the reaction HF* → F* + H* on Ru(0001) precovered with 3.9 CO per nm², 1.02 nm² cell by RPBE//rev-vdW-DF2 (remark: any barrier to entering the layer is left out) => transition-state energy referenced to the vapor-phase reactant 0.58 eV
tetragonal (P42/nmc) HfO2 with La on 12.5% of the cation sites and compensating vacancies on 3.12% of the O sites, stress-free, one quasi-random Hf28La4O62 cell by DFT-r2SCAN (remark: the same calculation in r2SCAN+rVV10 missed its lab check; the tetragonal cell is distorted, and is tetragonal only on average; nearer to cubic than to tetragonal) => energy relative to the polar orthorhombic Pca2_1 phase -9.6 meV per formula unit
diamond cubic Si [Fd-3m, no. 227], interstitial tantalum atom, charge 0, spin 1/2, about C3v symmetry, nucleus: Si with 4 Si at 2.32 to 2.40 Å and 1 Ta at 2.52 Å, 2.52 Å from the atom with the most spin by r2SCAN on HSE06 geometries (remark: sensitive to the k-mesh) => atomic spin population (Voronoi partitioning) 0.011 electrons
Al(CH2CHCH2)I* → AlI* + CH2CHCH2* on Al/Co-terminated CoAl(110) by optB88-vdW//rev-vdW-DF2 (remark: this method puts whole depositions too far uphill) => energy of reaction with all species adsorbed separately -0.20 eV
glassy SiO2, reaction Si-O + CH3OH → Si-OCH3 + H-O of one molecule with one Si-O bond, one representative site, d(Si–O) = 1.63 Å, ∠Si–O–Si = 126°, attacked Si bound to 4 O, leaving O to 2 Si by r2SCAN+rVV10 (remark: a learned potential made the glass; the highest of 2 saddles) => ZPE correction to the TS energy (relative to the gas-phase molecule and the empty glass) -0.01 eV
HF-covered GaN(10-10) (4.1 HF/nm², initially bare), removal of one surface atom as NH3(g), 0.99 nm^2 surface supercell by r2SCAN+rVV10 (remark: not checked against measurements; an upper bound) => lowest removal energy found among the sites, with any ligands supplied by the surface 6.43 eV
gaseous ZnEt(OSiMe3), name: ethyl(trimethylsiloxo)zinc by ωB97X-D3(BJ) => charge on the Zn atom from Hirshfeld population analysis (HPA) 0.56 e, charge on the ethyl moiety from Hirshfeld population analysis -0.19 e, Hirshfeld charge on the trimethylsiloxo ligand -0.37 e
isolated neutral F–Sr diatomic system, lowest-lying state found, central collision (b = 0), energy in the centre-of-mass frame by scalar-relativistic CCSD(T) (remark: not checked against measurements) => minimum approach distance at an energy of 1000 eV 0.4438 Å, minimum approach distance at an energy of 3000 eV 0.2896 Å